DFT results

NpB12H12 (P1, #1); r2SCAN; electron occupation of the 1s subshell per hydrogen atom 0.9; occupied H 1s band centre relative to the VBM -7.73 eV
CaAgCu2F8 (I-4, #82); r²SCAN shifted to the HSE06 gap; static refractive index n(0) 1.78; ε∞ 3.19; refractive index at a wavelength of 589 nm 1.98; optical anisotropy Δn in the long-wavelength limit 0.306; birefringence Δn at 589 nm 0.388; photon energy hν at the 1 per micron onset of direct absorption 2.39 eV
Zn3GaCr8S16 (R3m); r2SCAN; computed band gap 0.00 eV
Rb2GaF5 (P4/mmm, #123); r2SCAN; electric field gradient (EFG) Vzz at rubidium nuclei 3.91 ×10²¹ V/m²; Rb quadrupolar asymmetry parameter ηQ 0.03; magnitude of CQ(Rb) 12.6 MHz; position of the highest-frequency peak in the rubidium NQR spectrum 6.31 MHz; electric field gradient (EFG) Vzz at gallium nuclei 8.35 ×10²¹ V/m²; Ga quadrupolar asymmetry parameter ηQ 0.00
WGaAl4 (P6322, #182); r2SCAN; ⟨V_Bader⟩(W) 29.0 Å³; ⟨V_Bader⟩(Ga) 17.3 Å³; ⟨V_Bader⟩(Al) 11.1 Å³
Ce3SbSe2 (P-3m1); r²SCAN+rVV10; total magnetic moment per atom 0.58 μB/atom
Cs2TlAlF6 (Fm-3m, #225); r²SCAN shifted to the HSE06 gap + spin-orbit coupling; photon energy hν at the 10 per micron onset of direct absorption 6.47 eV; direct optical absorption coefficient α at λ = 589 nm 0.00 per μm; η_max of an ideal 0.5 μm thick solar cell (direct transitions only) 0.0 %
FePt3O8 (P63mc, #186); r2SCAN; ωp 0.59 eV; root-mean-square Fermi velocity 1.06 ×10⁵ m/s; ρλ 156 ×10⁻¹⁶ Ω m²; ħω_p,min 0.52 eV; highest plasma frequency ωp in any direction 0.63 eV; ρ × λ (best axis) 139 ×10⁻¹⁶ Ω m²